Simulation summary

Calculations on Cs2PdI2Cl4 (I4/mmm) with r²SCAN+rVV10 yield a mean on site force constant (Cs) of 21 N/m, a mean on site force constant (Pd) of 243 N/m, a mean on site force constant (I) of 49 N/m and a mean on site force constant (Cl) of 79 N/m.